DFT results

carbon on the oxygen site near the interface of a-HfO2 on a-In3GaZn2O8 (in the amorphous In3GaZn2O8, 2.5 Å away from interface 1) was studied in TASK (remark: one site in one model; a metastable level in HSE06; the glass itself may hold the carrier; includes a wider rearrangement of the stack; the same calculation in HSE06 missed its lab check), where its 0/-1 trap level above the valence band edge of amorphous In3GaZn2O8 equals 0.93 eV.

An ordered monolayer of the phosphonic acid C8H19O3P (R-PO(OH)2 → RPO3* + H2, R = octyl) on clean rhodium (111) surface (packing density 4.02 molecules/nm², 1 per supercell) was studied in optB88-vdW on rev-vdW-DF2 geometries (remark: this kind of calculation missed its lab check; such changes were mostly too negative; noisy by about 0.05 eV), where its work function shift ΔΦ on coating equals -0.99 eV.

Within PBEsol ΔSCF on HSE06 geometries, an N atom (bonded to 4 Ga at 1.87 to 1.98 Å; 2.0 Å from the defect's centre; 1.6 Å into the GaN from the interface at the Ga face (0001) of GaN) at a Ga dangling bond (backed by three N) (charge 0; spin moment 1 μB; 0.7 Å into the GaN from the interface at the Ga face (0001) of GaN) in a stack of SiO2/GaN structure with polar interfaces (remark: atoms' shifts narrowly missed their lab check; one small model of the interface; the mean of any spin-split line) is found to have a ΔBE (N 1s, same atom, with defect minus without) of -0.04 eV.

Within PBEsol, Zn transport along the Σ11 (113)/[1-10] symmetric tilt grain boundary in face-centred cubic Cu (remark: the same calculation in r2SCAN missed its lab check) is found to have a vacancy-mediated migration barrier of substitutional Zn on Cu sites along [1-10], as an Zn–vacancy pair of 0.38 eV, a vacancy-mediated migration barrier of substitutional Zn on Cu sites along [33-2], as an Zn–vacancy pair of 0.87 eV, a Zn interstitial(cy) migration barrier along [1-10] of 0.64 eV and a Zn interstitial(cy) migration barrier along [33-2] of 0.65 eV.

Within HISS, a Ge vacancy near the interface of pseudomorphic Si on Si0.75Ge0.25(001) (Si0.75Ge0.25 side of interface 1, depth 2.1 Å, 4 Si first neighbours) (remark: one site in one model; a nearby site is lower; a lower state of another sort isn't counted; the same calculation in HSE06 missed its lab check) is found to have a Fermi level position above the Si0.75Ge0.25 VBM where the stable charge state changes between +1 and 0 of 0.32 eV, a Fermi level position above the Si0.75Ge0.25 VBM where the stable charge state changes between 0 and -1 of 0.61 eV and a Fermi level position above the Si0.75Ge0.25 VBM where the stable charge state changes between -1 and -2 of 0.98 eV.

N at a subsurface interstitial site of Mo(100) (1.3 N nm⁻², minimum-energy site for 2.15 Å ≤ depth ≤ 4.3 Å) was studied in rev-vdW-DF2, where its vibrational wavenumber of N in the frozen host (lowest of its three modes) equals 394 1/cm, its middle of the three vibrational frequencies of N (host atoms fixed) equals 397 1/cm and its largest of the three nitrogen vibration frequencies in the rigid-lattice approximation equals 811 1/cm.

N-decorated O vacancy near the interface of amorphous HfO2 on amorphous SiO2 (in the amorphous HfO2, 2.0 Å away from interface 1) was studied in HSE06 (remark: one site in one model; includes a wider rearrangement of the stack; this method missed its lab check), where its +3/-1 trap level above the valence band edge of amorphous HfO2 equals 1.53 eV.

Within r2SCAN, C on S's site next to C on S's site in 2H-WS2 [P63/mmc] (2H polytype, at the measured lattice, charge -2, D3h symmetry, local vibrational mode: the 5th highest of 5, mostly of atoms other than the defect's C and C, in a phonon gap) (remark: its lab check passed, but had no case like this) is found to have a harmonic wavenumber of 195 1/cm and a harmonic vibrational frequency with carbon-13 substituted for both of the defect's carbon-12 atoms of 195 1/cm.

Within RPBE//r2SCAN+rVV10, the reaction SiH3* → SiH2* + H* (further dissociation; following SiH3(NiPr2) → SiH3* + NiPr2*; the grafted Si is bonded to no atom of the surface) on clean (100) surface of TiN (cell cross-section 1.16 nm² parallel to the surface) (remark: not checked against measurements) is found to have a net energy change on reaction, ΔE of 0.72 eV.

An In atom (bonded to 5 O; 2.44 Å from the defect) at interstitial H (charge +1; as a hydroxyl; nearest metals In at 2.4 Å, In at 2.6 Å, Zn at 2.8 Å, In at 2.8 Å and In at 2.8 Å) in amorphous In-Zn mixed oxide with a molar In-to-Zn ratio of 5:1 was studied in LAK on r2SCAN geometries (remark: such values missed their lab check, which had only other elements; a learned potential made the glass), where its ¹¹⁵In NMR quadrupolar coupling parameter C_Q equals 196 MHz.

the gas-phase protolysis Rh(hfac)(CO)2 + N2H4 → Rh(NH2NH)(CO)2 + Hhfac (Hhfac: hexafluoroacetylacetone (enol), hfac: hexafluoroacetylacetonate) was studied in ωB97M-V//ωB97X-D3(BJ) (remark: this method missed its lab check on activation energies; DFT didn't confirm the whole path), where its enthalpy of the singlet transition state for step 1 of 2 relative to the separated reactants at 298 K equals 21.6 kJ mol⁻¹.

Within HSE06, Ag at the Si position (AgSi) in 3C-SiC [F-43m] (total magnetic moment 2 μB for q = -1 and 1 μB for q = -2) (remark: the spin is unsure; such barriers missed their lab check, and real ones can be far lower) is found to have a classical electron trapping barrier from configuration-coordinate potential energy curves, defect charge -1 before capture of 0.01 eV and a ΔEb for e⁻ capture (Marcus), initial charge state -1 of 0.01 eV.

Within HSE06 on r2SCAN geometries, the recoil ejection of H from the surface of Ge(110), with one H on each top Ge atom (kick along the outward normal to the H atom, which has 1 H-Ge bond to the surface and is outermost, 1.36 nm² cell at 0 K) (remark: the same calculation in r2SCAN missed its lab check on differences between elements' cohesive energies) is found to have an unrelaxed removal energy of neutral H (all atoms fixed) of 3.14 eV.

A complex of Cu at the Zn position and a vacant O site (CuZn–VO) in wurtzite ZnO [P63mc] (charge 0, spin 1/2, about Cs symmetry, nucleus: Cu with 3 O at 1.91 to 1.95 Å, part of the defect and with the most spin) was studied in r2SCAN on HSE06 geometries (remark: transition-metal guests' couplings missed their lab check; this charge is never the stable one; the orbital term is left out, and may be large), where its axial hyperfine parameter b of copper-63 (A∥ = a_iso + 2b) equals -184 MHz.

Within rev-vdW-DF2, CH2C* dissociation into CH2* and C* on the Al-terminated NiAl(100) surface (remark: not checked against measurements) is found to have a ΔE_rxn (species adsorbed separately) of -0.83 eV.

SiO/Mo3Si(110) (Si-terminated, Si precoverage 17.7 nm⁻²) (1.35 nm² of surface per periodic cell) was studied in r2SCAN+rVV10//rev-vdW-DF2 (remark: the same calculation in rev-vdW-DF2 missed its lab check on clean surfaces; the surface itself rearranges; the search may have missed a lower arrangement of the layer), where its energy of adsorption (negative = exothermic) equals -3.15 eV and its shift in adsorption energy vs. the clean surface (positive if weaker) equals -0.04 eV.